{"formula": "interstitial O in a-InGaZnO₄ cooled at a rate of 270 K ps⁻¹", "case": "at a site where it rests at charge 0 as a peroxide ion, with O bonded to In at 2.17 Å, In at 2.23 Å, In at 2.24 Å, and O bonded to Ga at 1.90 Å, In at 2.25 Å", "xc": "r²SCAN", "remark": "a learned potential made the glass; not checked against measurements, and a related check on crystals missed; a single hole may be bound too weakly; one site in one model; a lower form of another sort isn't counted", "E_CBM - E(0/-) [eV]": 0.62, "E_CBM - E(-/2-) [eV]": 1.20, "acceptor ionization energy (0/-) [eV]": 0.67, "E(-/2-) - E_VBM [eV]": 0.09}
{"formula": "wurtzite AlN alloyed with Zn and Ti at 16.7% and 16.7% of the cation sites, respectively", "case": "(0001) layer biaxially strained by +1%, one Al₃₂Zn₈Ti₈N₄₈ quasirandom cell, no configurational averaging", "xc": "r²SCAN", "remark": "the same calculation in r2SCAN+rVV10 missed its lab check", "kt^2 [%]": 9.7}
{"formula": "single Mn adatom on α-cristobalite SiO2(101) with 4.9 single silanols per nm²", "case": "unreacted adsorbed state", "xc": "r2SCAN+rVV10", "remark": "this method missed its lab check", "energy released on adsorbing a free atom from vacuum (positive if exothermic) [eV]": 0.44}
{"formula": "unsupported 8-cation-layer HfO₂ (100) slab cleaved from the tetragonal P42/nmc phase", "case": "orientation given for a 3.6 × 3.6 × 5.2 Å bulk cell, each surface carrying 2 adsorbed H₂O per 37 Å²", "xc": "r2SCAN+rVV10", "remark": "not checked against measurements; sensitive to the arrangement of H; the k-mesh can miss a band edge", "VBM depth below the mean vacuum level of the two faces [eV]": 5.41, "electron affinity referenced to the mean vacuum level of the two surfaces [eV]": 0.82, "computed band gap (counting any surface states) [eV]": 4.58}
{"formula": "freestanding 6-cation-layer (-201) slab cleaved from bulk C2/m β-Ga₂O₃", "case": "indexed on a 12.2 × 3.0 × 5.8 Å cell, 2×1 cell, with 2 × (O replaced by 2 F) on each face per 45 Å² cell", "xc": "r2SCAN+rVV10", "remark": "not checked against measurements", "layer-averaged cation Bader charge (cation layer 1 from the surface, mean of top and bottom) [e]": 2.01, "layer-averaged cation Bader charge (cation layer 2 from the surface, mean of top and bottom) [e]": 1.97, "layer-averaged cation Bader charge (cation layer 3 from the surface, mean of top and bottom) [e]": 1.95}
{"formula": "gas-phase dissociative ionization e⁻ + GaMe2(hfac) → GaMe(hfac) + CH3⁺ + 2 e⁻", "case": "hfac: hexafluoroacetylacetonato", "xc": "r2SCAN-D4//ωB97X-D3(BJ)", "remark": "not checked against measurements", "Eth (thermochemical, 0 K) [eV]": 12.91}
{"formula": "SiHCl(ads) → SiCl(ads) + H(ads) on the Rh(211) surface", "xc": "r2SCAN+rVV10//rev-vdW-DF2", "remark": "the same calculation in rev-vdW-DF2 missed its lab check; the slab's lower magnetic state isn't used", "intrinsic activation energy of the surface step, from the adsorbed reactant [eV]": 0.07}
{"formula": "an adlayer of atomic Si on Mo(110)", "case": "1.12 nm² cell", "xc": "optB88-vdW//rev-vdW-DF2", "E_f per adsorbate at 0.9 nm⁻² (average, referenced to SiH₄(g) and H₂(g)) [eV]": -1.05, "E_f per adsorbate at 2.7 nm⁻² (average, referenced to SiH₄(g) and H₂(g)) [eV]": -1.11, "E_f per adsorbate at 5.3 nm⁻² (average, referenced to SiH₄(g) and H₂(g)) [eV]": -1.03, "E_f per adsorbate at 8.0 nm⁻² (average, referenced to SiH₄(g) and H₂(g)) [eV]": -0.92, "E_f per adsorbate at 10.7 nm⁻² (average, referenced to SiH₄(g) and H₂(g)) [eV]": -0.89, "E_f per adsorbate at 14.3 nm⁻² (average, referenced to SiH₄(g) and H₂(g)) [eV]": -0.78}
{"formula": "pair of neutral Fe and Hg atoms in vacuum", "case": "lowest state identified, atoms colliding head-on, vs. initial relative kinetic energy", "xc": "scalar-relativistic MP2", "remark": "not checked against measurements", "classical turning point at 300 eV [angstrom]": 0.881}
{"formula": "4H-SiC", "case": "phosphorus–vacancy defect pair (PSi–VC), lowest-energy configuration for each charge state", "xc": "r²SCAN", "remark": "not checked against measurements", "trace of the relaxation volume tensor for q = +1, EF at the VBM [Å³]": -1.7, "defect relaxation volume in charge state +1 at EF = E_CBM [Å³]": -1.3, "gradient of formation energy against tensile biaxial strain, (001) plane, charge +1, p-type limit (EF at VBM) [meV/%]": 222, "linear coefficient of E_f(ε) for uniaxial stress in the [100] direction, ε > 0 in tension, charge state +1, εF at the VBM [meV/%]": 89}
{"formula": "unsupported 8-cation-layer ZrO₂ (112) slab cleaved from the tetragonal P42/nmc phase", "case": "orientation given for a 3.6 × 3.6 × 5.2 Å bulk cell, each surface carrying 1 adsorbed HF per 37 Å²", "xc": "LDA on r2SCAN+rVV10 geometries", "remark": "not checked against measurements; it may have no barrier to the lower form; sensitive to the arrangement of H; only metastable", "abs. face-to-face vacuum-level offset [eV]": 0.00}
{"formula": "gaseous OsMe3⁻", "case": "singlet, anion of: trimethylosmium", "xc": "ωB97X-D3(BJ)", "center–ligand internuclear distance R(Os–C) [angstrom]": 2.026, "angle C-Os-C [°]": 111}
{"formula": "the second intermediate in the aqueous cleavage of the Ge-O bond of Ge(OH)2F-OSiH3 (a cluster model of SiGe's oxide) by water", "case": "3 further explicit waters, in pure water, associative path; at this point: adduct", "xc": "ωB97M-V/SMD//B3LYP-D4", "Wiberg index of the scissile Ge–O bond to the leaving group": 0.54, "q_IAO(central Ge) [e]": 1.76, "IAO partial charge of the leaving oxygen atom [e]": -0.97}
{"formula": "gas-phase dissociative ionization e⁻ + SnH3Me → SnH3⁺ + CH3 + 2 e⁻", "xc": "B2GP-PLYP-D3(BJ)//ωB97X-D3(BJ)", "remark": "not checked against measurements", "Eth (thermochemical, 0 K) [eV]": 10.44}
{"formula": "amorphous GaZnO_x (Ga/Zn = 5/1)", "case": "O atom (bonded to 3 Ga; 3.79 Å from the defect) at an O vacancy holding one H (charge +1; as H on metal; the missing O was bonded to 3 Ga; nearest metals Ga at 1.8 Å, Ga at 2.0 Å, Ga at 2.0 Å, Zn at 3.2 Å and Ga at 3.4 Å)", "xc": "HSE06 on r2SCAN geometries", "remark": "such values missed their lab check; a learned potential made the glass; includes a lasting rearrangement of the glass", "¹⁷O quadrupole coupling constant (C_Q) [MHz]": 6.53}
{"formula": "wurtzite AlN with 33.3% Gd on the cation sublattice", "case": "(0001) layer biaxially strained by +3%, one Al₃₂Gd₁₆N₄₈ quasirandom cell, no configurational averaging", "xc": "r2SCAN+rVV10", "remark": "not checked against measurements", "ε11^S (static, ⊥ c)": 11.62, "static k value along c at fixed strain": 15.15}
{"formula": "Hf₀.₅Zr₀.₅O₂/SiO₂ (IL)/Si(001)", "case": "O atom (bonded to 2 Si at 1.65 to 1.66 Å with an angle of 139°; 2.6 Å from the defect's centre; 2.9 Å into the amorphous SiO2 from the Si/SiO2 interface at the channel's upper face) at an O vacancy (charge 0; 2.2 Å into the amorphous SiO2 from the Si/SiO2 interface at the channel's upper face) in a stack", "xc": "PBEsol ΔSCF on HSE06 geometries", "remark": "atoms' shifts narrowly missed their lab check; one small model of the interface", "XPS binding-energy shift of O 1s from the same atom's defect-free value [eV]": -0.38, "O 1s chemical shift due to initial-state effects, relative to the same atom in the defect-free system [eV]": -0.08, "final-state contribution to the O 1s core-level shift relative to the same atom without the defect [eV]": -0.30}
{"formula": "N₂H₄(ads) on Ir(111) (1.9 CH3C5H4/nm² preadsorbed)", "case": "surface cell area 1.61 nm²", "xc": "rev-vdW-DF2", "remark": "this method missed its lab check on clean surfaces", "adsorption energy (negative values indicate binding) [eV]": -1.24}
{"formula": "(0001)-oriented α-Al₂O₃ with its surface hydroxylated to 15.3 bridging OH per nm²", "case": "Cl atom (bonded to In; accepting an H bond from O; one of 3 alike) of intact adsorbed InCl3, coverage 0.73 × 10¹⁴ cm⁻²", "xc": "r2SCAN ΔSCF on r2SCAN+rVV10 geometries", "remark": "its lab check passed, but had no case like this", "Cl 2p3/2 core-electron binding energy (CEBE) from the adsorbate-free substrate's vacuum level on a scale anchored to one measured line [eV]": 202.45}
{"formula": "Br-passivated 2×1 Si(100) surface with each dimer atom capped by a single Br", "case": "one impact of a neutral 50 eV Ar atom, incident along the normal, on a line that passes 0.53 Å from Si 2.5 Å below the top and 1.39 Å from Si 3.8 Å below the top, slab at 0 K, at the moment of the greatest force on the projectile", "xc": "r2SCAN molecular dynamics", "remark": "the slab is thin for this impact; one trajectory, not a mean", "signed depth of the projectile from the uppermost host atom (positive downward) [angstrom]": 1.28}
{"formula": "N,N'-dimethylacetamidinate detachment step Al(CH₃CH(CH₂)CH₃)2(Me-amd)(ad) → Al(CH₃CH(CH₂)CH₃)2(ad) + Me-amd(ad) on the Al/Sc-terminated (111) facet of Al₃Sc", "case": "Me-amd: N,N'-dimethylacetamidinate", "xc": "optB88-vdW//rev-vdW-DF2", "remark": "the same calculation in rev-vdW-DF2 missed its lab check", "intrinsic activation energy of the surface step, from the adsorbed reactant [eV]": 0.25, "saddle-point energy with respect to the gaseous reactant [eV]": -1.45}
{"formula": "Σ13 (320)[001] symmetric tilt grain boundary in rutile SnO2", "xc": "GGA-PBEsol", "remark": "not checked against measurements; may depend on the cell's size", "σGB (grain boundary energy) [J/m^2]": 1.547}
{"formula": "reaction AlH2(dmap)* → AlH2* + dmap* on Cu(111)", "case": "dmap: 1-dimethylamino-2-propoxide", "xc": "harmonic transition-state theory on r2SCAN+rVV10//rev-vdW-DF2", "remark": "the same calculation in rev-vdW-DF2 missed its lab check on barriers; only an estimate, as no saddle converged; further bonds break past the saddle", "log10(k1/s⁻¹), forward step, T = 200 °C": -8.9, "log10(k1/s⁻¹), forward step, T = 300 °C": -5.1, "log10(k1/s⁻¹), forward step, T = 400 °C": -2.5, "lg(k_rev/s⁻¹) at 300 °C, site-normalised, unit coverages": 4.7, "log10 γ at 300 °C, γ = reaction probability per gas-surface collision": -4.5}
{"formula": "[NbO(OH)₃(H₂O)₂](aq) + NO₃⁻(aq) + H⁺(aq) ⇌ [NbO(NO₃)(OH)₂(H₂O)₂](aq) + H₂O", "case": "ligand, in any protonation state: nitrate", "xc": "PBE0-D3(BJ)/SMD//B3LYP-D4 with 12 explicit outer waters", "remark": "not checked against measurements, and ωB97M-V/SMD's mean absolute error on binding constants is 1.8 log units", "logarithmic equilibrium constant log K at 25 °C": 2.6}
{"formula": "gaseous RhH2(CH2CHCH2)(CO)2", "xc": "ωB97X-D3(BJ)", "remark": "a species has a lower, rearranged form", "magnitude of the dipole moment [D]": 1.90}
{"formula": "BN", "sg": "F-43m", "case": "C on N's site next to O on N's site, in its lowest form at each charge", "xc": "DD-r2SCAN", "remark": "not checked against measurements", "algebraically smallest eigenvalue of Pij, the elastic dipole tensor, in the 0 charge state (positive if the crystal expands) [eV]": 4.9, "second-largest principal component of the elastic dipole tensor for charge state 0 (positive if the defect expands the lattice) [eV]": 5.2, "largest principal value of the elastic dipole tensor in charge state 0 (positive for lattice expansion) [eV]": 6.9}
{"formula": "amorphous GaZnO_x (Ga/Zn = 1/1)", "case": "Zn atom (bonded to 3 O; to 4 O without the defect; 2.84 Å from the defect) at interstitial H (charge -1; as a hydroxyl; nearest metals Ga at 2.5 Å, Ga at 2.5 Å, Zn at 2.5 Å, Zn at 2.6 Å and Zn at 2.8 Å)", "xc": "LAK on r2SCAN geometries", "remark": "such values missed their lab check; a learned potential made the glass; metals trap two of the electrons, and in HSE06 such forms are almost never as stable as charge +1", "zinc-67 quadrupolar coupling C_Q [MHz]": 33.9}
{"formula": "gaseous GeClBr2", "case": "name: dibromochlorogermyl radical", "xc": "ωB97X-D3(BJ)", "zero-point vibrational energy [eV]": 0.087}
{"formula": "InSb", "sg": "F-43m", "case": "(111) intrinsic stacking fault, ε∥ = +2% (biaxial, in-plane, tension positive)", "xc": "LDA on r2SCAN geometries", "change in electron potential energy across the fault in the direction of the cation face [eV]": 0.005}
{"formula": "gaseous Zr(OtBu)3⁺", "case": "singlet, cation of: tris(tert-butoxo)zirconium", "xc": "ωB97X-D3(BJ)", "center–ligand internuclear distance R(Zr–O) [angstrom]": 1.870, "smallest O–Zr–O bond angle [°]": 111, "max. bond angle O-Zr-O [°]": 112}
{"formula": "H–O bond scission in OH* to give H* and O* on Si-terminated hexagonal MoSi₂(10-11)", "xc": "optB88-vdW//rev-vdW-DF2", "remark": "not checked against measurements", "surface reaction energy ΔE, each adsorbate in its own cell [eV]": -0.32}
{"formula": "interstitial F in a non-crystalline In-Ga-Zn mixed oxide (In:Ga:Zn = 1:1:4 by moles of metal)", "case": "at a site where it rests at charge -1 as a fluoride ion, with F bonded to Zn at 2.04 Å, Zn at 2.26 Å, Zn at 2.43 Å, In at 2.50 Å, Fermi level at the conduction band minimum, against ½F2", "xc": "HSE", "remark": "a learned potential made the glass; not checked against measurements; one site in one model", "formation energy of the defect in the -1 charge state [eV]": -3.32}